Calculated properties

We ran r2SCAN+rVV10 on the reaction 1/2 I2(g) → I(surface) on Cu(100) surface carrying 3.9 adsorbed iodine atoms per nm², with no termination before adsorption (in-plane supercell area: 1.01 nm2) (remark: this method missed its lab check) and found that its mean ΔE_rxn from zero up to this coverage is -2.31 eV and its average reaction energy from 1.0 per nm² to this coverage is -2.33 eV.
When the vapor-phase abstraction reaction of TaF5 with hydrogen atoms producing TaF4 and HF is calculated with PBE0-D3(BJ)//ωB97X-D3(BJ) (remark: the same calculation in ωB97M-V missed its lab check on activation energies; strong spin-orbit coupling is left out), the 298 K activation enthalpy for the doublet channel measured from the separated-reactant asymptote is 61.5 kJ/mol.
We ran r2SCAN ΔSCF on r2SCAN+rVV10 geometries on a surface Hf atom (bonded to 4 O and 2 H; 0.9 Å below the adsorbate-free surface's top heavy atom) beside reacted SiH4 (split into SiH3 (on Hf and O) and H (on Hf)) on clean (001) face of HfO2 in the monoclinic phase (adsorption density 0.95 nm⁻²) (remark: its lab check passed, but had no case like this; the surface is metastable, as it has a lower form; other products may be lower; less sure for a transition metal in a compound) and found that its ΔBE(Hf 4f7/2) vs. the substrate peak is -0.12 eV, its Hf 4f7/2 initial-state shift vs. the substrate line is -0.22 eV and its screening component of the substrate-referenced hafnium 4f7/2 binding-energy shift is 0.10 eV.
When the reaction In(CH3)3(g) + NH2* → NH(In(CH3)2)* + CH4(g) (exchange with a surface group; the two bonds swap partners) at a surface In atom on InN(0001) with co-adsorbed H on surrounding sites (H-covered to 0.75 monolayer, next to an H-covered In, 1.30 nm² periodic surface cell) is calculated with transition-state theory on RPBE//r2SCAN+rVV10 (remark: not checked against measurements; a lower path may exist; the surface rearranged as it relaxed), the lg(r/s⁻¹) per free surface site, gas → TS, 1 Torr, 400 °C is -11.1, the lg(r/s⁻¹) per free surface site, gas → TS, 1 Torr, 550 °C is -9.1 and the lg(r/s⁻¹) per free surface site, gas → TS, 1 Torr, 700 °C is -7.6.
When MgAg2Cd (#225) is calculated with DFT-r2SCAN (remark: not checked against measurements), the SF, summed over both spins is 32.6 Å⁻², the average carrier speed at the Fermi level is 14.6 ×10⁵ m/s and the electronic density of states at the Fermi energy, N(EF) is 0.257 states/(eV atom).
We ran RPBE at r2SCAN's lattice on the (V_Zr–P_Si) defect complex in ZrSiO4 (#141) (charge -3, C2v symmetry, local vibrational mode: the 2nd highest of 2) (remark: its lab check passed, but had no case like this; may lie within the host's longitudinal optical band) and found that its harmonic vibrational wavenumber is 1127 cm⁻¹.
When low-density a-InGaZnO4 (4.75 g/cm³) with interstitial O (at a site where it rests at charge 0 as a peroxide ion, with O bonded to Ga at 1.90 Å, In at 2.28 Å, and O bonded to Zn at 2.15 Å, In at 2.25 Å, In at 2.26 Å) is calculated with DD-PBE0 (remark: a learned potential made the glass; not checked against measurements, and a related check on crystals missed; a single hole may be bound too weakly; one site in one model), the (−/0) charge transition level below the CBM is 1.29 eV and the acceptor ionization energy (−/0) is 2.85 eV.
When an O atom (bonded to 4 In at 2.08 to 2.54 Å) in In2O3 (amorphous) (quenched, defect-free, sample ID 1) is calculated with DFT-r2SCAN (remark: such values missed their lab check; a learned potential made the glass), the C_Q(¹⁷O) is -2.78 MHz and the asymmetry parameter η of the electric field gradient tensor is 0.59.
We ran DFT-r2SCAN on an In atom (bonded to 5 O; 3.32 Å from the defect) at an O vacancy (charge +2; the missing O was bonded to 3 In; nearest metals In at 2.3 Å, In at 2.5 Å, In at 3.0 Å, In at 3.2 Å and In at 3.3 Å) in amorphous In-Ga-Zn oxide (In:Ga:Zn = 5:1:6) (remark: such values missed their lab check, which had only other elements; a learned potential made the glass; includes a lasting rearrangement of the glass) and found that its ¹¹⁵In C_Q is 132 MHz and its asymmetry parameter η of the electric field gradient tensor is 0.86.
We ran B2GP-PLYP-D3(BJ)//ωB97X-D3(BJ) on the electron-induced dipolar dissociation of gaseous NbO(NH2) into NbO⁺ and NH2⁻ (remark: not checked against measurements) and found that its 0 K thermochemical limit for the reaction is 10.11 eV.
When the reaction O-SiMe3* + N2O → O-SiMe2(OMe)* + N2 (oxidant's insertion; following O-H* + SiMe3(NMe2) → O-SiMe3* + HNMe2; the grafted Si is bonded to one O of the surface) on silanol-terminated SiO2(101) in the α-cristobalite structure, αOH = 4.9 OH/nm² (single silanols only) (1.63 nm² simulation cell) is calculated with RPBE//r2SCAN+rVV10 (remark: not checked against measurements), the surface reaction barrier from the adsorbed reactant, E_act is 2.71 eV, the TS energy vs. separated reactants is 2.87 eV, the energy barrier of the reverse surface reaction, from adsorbed products is 5.43 eV and the overall barrier height, largest energy difference between any state and a later, higher one, counting desorption is 2.87 eV.
When the gas-phase reaction ZnClBr → ZnCl + Br is calculated with PBE0-D3(BJ), the Zn-Br bond distance to the departing ligand in the reactant complex is 2.198 Å, the Wiberg-Mayer bond order to the leaving group (total) is 0.56, the compliance-based force constant of the bond that breaks is 234 N/m, the Bader charge of the leaving ligand in the reactant is -0.48 e and the bond snapping energy (electronic, unrelaxed fragments) is 390 kJ/mol.
We ran r2SCAN+rVV10 with HSE06 band edges on the Br_S defect in 2H-WS2 (#194) (chemical potentials referenced to the elemental phases) (remark: not checked against measurements) and found that its midgap formation energy is 1.93 eV and its lowest-formation-energy charge state at midgap is 1 e.
When the surface reaction CH3CC_ads → CH3C_ads + C_ads over Ru(10-11) is calculated with rev-vdW-DF2 (remark: not checked against measurements), the ΔEr (each adsorbed species calculated separately) is -0.88 eV.
We ran r2SCAN+rVV10 on wurtzite AlN alloyed with Sr and Ge at 8.33% and 8.33% of the cation sites, respectively (cell and ions relaxed to zero stress, single Al40Sr4Ge4N48 SQS cell) and found that its piezoelectrically stiffened longitudinal sound velocity along the c axis is 9.68 km/s.
When the As_i defect in Si (charge-state-specific ground-state geometry) is calculated with DFT-HSE06, the relaxation volume of the defect with charge -1, electron chemical potential at the VBM is 18.0 Å3, the relaxation volume of the defect with charge -1, electron chemical potential at the CBM is 20.9 Å3, the formation energy shift per percent of tensile biaxial (001) strain, q = -1, at EF = EV is -138 meV/%, the strain derivative of the defect formation energy for uniaxial stress along [110] (tensile strain positive), charge state -1, EF at the VBM, minimum over defect orientations is -141 meV/% and the maximum strain derivative of the defect formation energy over orientations, uniaxial tension along [110], charge state -1, Fermi level at the VBM is 12 meV/%.
We ran DFT-HSE06 on interstitial H near the interface of SiO2 on Si(001) under 1.5% biaxial tension (depth of 5.5 Å in amorphous SiO2 from interface 1, 1 O neighbor(s) in charge state +1, 1 Si neighbor(s) in charge state -1) (remark: one site in one model; a metastable level; this method missed its lab check; includes rebonding) and found that its ΔQ = (Σ mi ΔR_i²)^½ between charge states 0 and -1 is 6.9 amu^½ Å.
When the gas-phase reaction GaEt3 + NH3 → GaEt2(NH2) + C2H6 is calculated with r2SCAN-D4//PBE0-D3(BJ) (remark: not checked against measurements; the barrier from the reactants' complex may be much higher), the enthalpy of activation at 298 K (one step, relative to separated reactants) is 49.4 kJ/mol.
When the O-transfer step from adsorbed MoO2 to the Mo(111) surface, MoO2* → MoO* + O* is calculated with r2SCAN+rVV10//rev-vdW-DF2 (remark: this method puts whole depositions too far uphill), the ΔEr (each adsorbed species calculated separately) is 0.54 eV.
When the reaction Ru(acac)2(CO)2(g) + AlCl3(g) + 5/2 H2(g) → RuAl(s) + 2 CH3CCC(CH3)O(g) + 2 CO(g) + 3 HCl(g) + 2 H2O(g) (acac: acetylacetonate) is calculated with r2SCAN+rVV10//rev-vdW-DF2 (remark: this method missed its lab check, putting depositions too far uphill), the reaction energy from total electronic energies is 8.27 eV, the reaction free energy at 200 °C with each gas at 1 bar is 4.23 eV, the reaction free energy at 300 °C with each gas at 1 bar is 3.42 eV and the reaction free energy at 400 °C with each gas at 1 bar is 2.62 eV.
We ran r2SCAN+rVV10 on ZnO in the NaCl (B1) structure containing 33.3% calcium on the metal sites (cell and ions relaxed to zero stress, single Zn32Ca16O48 SQS cell) (remark: not checked against measurements) and found that its a-axis lattice constant is 4.442 Å.
We ran ωB97M-V//ωB97X-D3(BJ) on the gas-phase ion-pair formation e⁻ + V(NMe2)4 → V(NMe2)3⁺ + NMe2⁻ + e⁻ (remark: not checked against measurements) and found that its 0 K thermochemical limit for the reaction is 8.47 eV.
When an ordered monolayer of the phosphonic acid C10H6F17O3P (R-PO(OH)2 → RPO3H* + H*, R = 1H,1H,2H,2H-perfluorodecyl, H* on a surface anion) on adsorbate-free anatase TiO2(101) (Γ = 2.58 molecules nm⁻², 1/cell) is calculated with rev-vdW-DF2 (remark: this kind of calculation missed its lab check; such tilts were far too large), the tilt angle of the tails relative to the surface normal is 49 degrees.
When the gas-phase reaction InMe2(NEt2) → InHMe2 + EtN=CHMe is calculated with transition-state theory on r2SCAN-D4//PBE0-D3(BJ) (remark: not checked against measurements), the log10 k∞ (s⁻¹) at 200 °C is 0.7, the log10 k∞ (s⁻¹) at 300 °C is 3.0 and the log10 k∞ (s⁻¹) at 400 °C is 4.6.
We ran HISS on the B_i defect in zincblende SiGe (atomically ordered alloy, net magnetization 0 μB/cell (q = +1), 1 μB/cell (q = 0), metastable structure at q = 0) (remark: one charge is never the lowest (negative U); one vibration describes it poorly; from an extrapolated curve; such values missed their lab check) and found that its Huang–Rhys factor on the q = 0 potential energy surface, starting from the q = +1 structure is 38.
When the gas-phase reaction SnMe3(acac) → SnMe3 + acac (acac: acetylacetonato) is calculated with a collision-limit estimate on ωB97M(2)//PBE0-D3(BJ) (remark: not checked against measurements), the common logarithm of an upper bound on the high-pressure-limit rate constant in s⁻¹ at 200 °C is -15.9, the common logarithm of an upper bound on the high-pressure-limit rate constant in s⁻¹ at 300 °C is -9.7 and the common logarithm of an upper bound on the high-pressure-limit rate constant in s⁻¹ at 400 °C is -5.3.
When the reaction AlH(CH3)2Cl* + Ir(CO)3* → Al(CH3)2Cl* + IrH(CO)3* on Al/Ir-terminated IrAl(110) is calculated with harmonic transition-state theory on rev-vdW-DF2 (remark: this method missed its lab check on barriers; a bond is so stretched that an adsorbate may be little more than its pieces), the log10(kf/s⁻¹) at 200 °C, per site at unit coverages is 2.1, the log10(kf/s⁻¹) at 300 °C, per site at unit coverages is 4.0 and the log10(kf/s⁻¹) at 400 °C, per site at unit coverages is 5.3.
When an isolated neutral B–B atom pair (lowest electronic state found, relative to the separated-atom limit) is calculated with scalar-relativistic CCSD(T) (remark: not checked against measurements), the V(r = 0.6 Å) is 52.93 eV, the V(r = 0.7 Å) is 34.85 eV, the V(r = 0.8 Å) is 22.65 eV, the V(r = 0.9 Å) is 14.04 eV, the V(r = 1 Å) is 8.279 eV and the V(r = 1.1 Å) is 3.313 eV.
We ran LAK on r2SCAN geometries on an O atom (bonded to 3 Ga; 2.71 Å from the defect) at interstitial H (charge +1; as a hydroxyl; nearest metals Ga at 2.4 Å, Zn at 2.5 Å, Ga at 2.9 Å, In at 3.0 Å and In at 3.0 Å) in amorphous In-Ga-Zn oxide (In:Ga:Zn = 1:3:2) (remark: such values missed their lab check; a learned potential made the glass) and found that its C_Q(¹⁷O) is 5.63 MHz.
When the gas-phase dissociative electron attachment e⁻ + CoCp(CO)2 → CoCp(CO)⁻ + CO is calculated with B2GP-PLYP-D3(BJ)//ωB97X-D3(BJ) (remark: not checked against measurements; the double hybrid and the other functionals disagree), the 0 K thermochemical limit for the reaction is 2.22 eV.
When an inhibitor layer of CF3COOH (bound by CF3COOH + NH2* → C2O2F3* + NH3) on a-Si3N4 surface bearing 4.3 NH2 groups and 4.3 NH groups per nm² (in-plane cell area 1.16 nm², areal density of 0.9 molecules/nm²) is calculated with r2SCAN+rVV10 (remark: one patch of a glass that a learned potential made; the slab has a lower form), the slab E_HOMO (vacuum level = 0) is -5.11 eV and the E_LUMO of the slab relative to E_vac is -1.90 eV.
We ran DFT (LDA) on B-substituted AlN in the layered hexagonal phase, kept flat, with B at 20.8% cation-site occupancy (cell and ions relaxed to zero stress, single Al38B10N48 SQS cell) (remark: not checked against measurements) and found that its energy difference from the wurtzite phase, E − E_wurtzite is 310.8 meV per formula unit.